Simulation summary

With PET-MAD-S 1.6 (machine-learned potential), we obtain for a 2D form of BiSbS3 (in-plane εxx = εyy = +1.5%) an energy relative to the unstrained cell of 3.084 meV/atom and a mean in-plane stress, positive in tension of 1.175 N/m.
Calculations on TiTa3NbC5 in R3m (ε_[0001] = -2%, uniaxial) with PET-OMat-S (machine-learned potential) yield an energy relative to the unstrained cell of 5.286 meV/atom and a uniaxial stress, positive in tension of -7.629 GPa.
With GFN1-xTB (tight binding), we obtain for Ti4V3N7 in C2/m (+1% uniaxial strain along [100]) an energy relative to the unstrained cell of 0.491 meV/atom and a uniaxial stress, positive in tension of 2.324 GPa.
With GGA-PBE, we obtain for novgorodovaite (CaCH2O3Cl) (biaxially strained by +1% in the (001) plane) an energy relative to the unstrained cell of 0.694 meV/atom and a mean in-plane stress, positive in tension of 1.157 GPa.
Calculations on Ba2MnMoO6 in Fm-3m (biaxially strained by +4.5% in the (001) plane) with GGA-PBEsol (remark: doubtful) yield an energy relative to the unstrained cell of 15.20 meV/atom.
With GFN1-xTB (tight binding), we obtain for cubic gallium mononitride (uniaxial strain ∥ [111]: +3%, transverse dimensions constant) an energy relative to the unstrained cell of 6.567 meV/atom and a uniaxial stress, positive in tension of 5.254 GPa.
With Stillinger-Weber (force field), we obtain for ordered Hg0.5Zn0.5Te in P-4m2 (ε_[001] = -1.5%, uniaxial) an energy relative to the unstrained cell of 0.820 meV/atom and a uniaxial stress, positive in tension of -0.561 GPa.
Calculations on 2H-tungsten(IV) selenide (biaxially strained by +3% in the (0001) plane) with GFN1-xTB (tight binding) yield an energy relative to the unstrained cell of 20.30 meV/atom and a mean in-plane stress, positive in tension of 5.464 GPa.
With SevenNet-l3i5 (machine-learned potential), we obtain for CoNi3Si4 in Pmc21 (biaxially strained by +1.6% in the (001) plane) an energy relative to the unstrained cell of 3.116 meV/atom and a mean in-plane stress, positive in tension of 2.603 GPa.
With r2SCAN meta-GGA, we obtain for ZrBeSi in P63/mmc (biaxially strained by -0.75% in the (10-10) plane) an energy relative to the unstrained cell of 1.567 meV/atom and a mean in-plane stress, positive in tension of -2.398 GPa.
With MACE-MPA-0 (machine-learned potential), we obtain for Hf2TiVN4 in Cmmm (-1% biaxial strain in the (001) plane) an energy relative to the unstrained cell of 3.116 meV/atom and a mean in-plane stress, positive in tension of -4.773 GPa.
Calculations on ordered Mg0.5Zn0.5O in P-4m2 (applied [110]–[001] shear of +5.4%) with GGA-PBEsol yield an energy relative to the unstrained cell of 7.619 meV/atom and a shear stress of 3.837 GPa.
Calculations on TaWS2Se2 in P3m1 (+1.5% biaxial strain in the (0001) plane, other dimensions held) with r²SCAN+rVV10 yield an energy relative to the unstrained cell of 7.001 meV/atom and a mean in-plane stress, positive in tension of 3.670 GPa.
Calculations on 4H-carborundum (biaxially strained by -0.5% in the (10-10) plane) with GFN1-xTB (tight binding) yield an energy relative to the unstrained cell of 0.812 meV/atom and a mean in-plane stress, positive in tension of -2.305 GPa.
Calculations on magnesium metasilicate in C2/m (biaxially strained by +4.5% in the (001) plane) with PET-MAD-S 1.6 (machine-learned potential) yield an energy relative to the unstrained cell of 34.16 meV/atom and a mean in-plane stress, positive in tension of 10.94 GPa.
With GGA-PBEsol, we obtain for BaPbHf2O6 in Pmm2 (ε_[001] = +2.4%, uniaxial) an energy relative to the unstrained cell of 5.120 meV/atom and a uniaxial stress, positive in tension of 4.579 GPa.
With GGA-PBEsol, we obtain for tetragonal barium metatitanate (ε_[110] = -2.4%, uniaxial) an energy relative to the unstrained cell of 6.540 meV/atom and a uniaxial stress, positive in tension of -6.715 GPa.
Calculations on CsKHCl in P4mm (uniaxial strain ∥ [001]: +2.4%, transverse dimensions constant) with SevenNet-l3i5 (machine-learned potential) yield an energy relative to the unstrained cell of 1.122 meV/atom and a uniaxial stress, positive in tension of 0.380 GPa.
Calculations on hexagonal WO3 in P6/mmm (+1.6% uniaxial strain along [0001], other dimensions held) with PET-OMAD-S (machine-learned potential) yield an energy relative to the unstrained cell of 6.405 meV/atom and a uniaxial stress, positive in tension of 8.313 GPa.
With GGA-PBEsol, we obtain for ordered PbZr0.5Ti0.5O3 in P4mm (ε_[100] = -0.8%, uniaxial) an energy relative to the unstrained cell of 0.529 meV/atom and a uniaxial stress, positive in tension of -1.480 GPa.
Calculations on W3MoSe8 in Pmm2 (+3.6% uniaxial strain along [010]) with PET-OMat-S+D3(BJ) (machine-learned potential) yield an energy relative to the unstrained cell of 3.790 meV/atom and a uniaxial stress, positive in tension of 1.555 GPa.
With GGA-PBE, we obtain for tetragonal K2SnBr6 in P4/mnc (+2.4% biaxial strain in the (001) plane) an energy relative to the unstrained cell of 1.095 meV/atom and a mean in-plane stress, positive in tension of 0.218 GPa.
Calculations on zircon-type thorium orthogermanate (ε_[100] = -2%, uniaxial) with r²SCAN+rVV10 yield an energy relative to the unstrained cell of 4.880 meV/atom and a uniaxial stress, positive in tension of -5.556 GPa.
With GFN1-xTB (tight binding), we obtain for willemite-II Si3N4 in I-43d (+2% uniaxial strain along [111]) an energy relative to the unstrained cell of 4.150 meV/atom and a uniaxial stress, positive in tension of 6.373 GPa.